HfPt2O6 (P-31m), (10-10) surface, 13.5 Å film by SevenNet-0 (machine-learned potential) → surface energy per unit area 1.34 J/m^2